Computed values

Si$_2$CO$_2$ (I$\bar{4}$m2, #119) was studied in MACE-MPA-0+D3(BJ) (machine-learned potential) (remark: doubtful: it relaxed to a cell whose proportions differ from the given one's by over 8%), where its elastic constant C44 equals 6.14 GPa and its Poisson's ratio (Hill average) equals 0.299.
Within PBEsol, ordered Ge$_{0.5}$Si$_{0.5}$O$_2$ (Cmmm, #65) (-1.6% uniaxial strain parallel to [100]) is found to have a lowest optical phonon at the zone centre (negative if imaginary) of 176.2 cm⁻¹ and a mean electronic relative permittivity of 3.873.